{"formula": "initially bare Pd(111), after adsorbing 3.8 O per nm²", "case": "0.79 nm² cell", "xc": "r²SCAN+rVV10", "remark": "from a provisional projection; its electronic state is in doubt; r2SCAN+rVV10's magnetism here may be an artefact", "mean oxygen–palladium ICOHP for added oxygen bound to 3 palladium atoms in a face-centered cubic hollow site [eV]": -3.04, "average order of the O–Pd bonds as given by ICOBI for added oxygen occupying an fcc hollow and attached to 3 Pd": 0.41}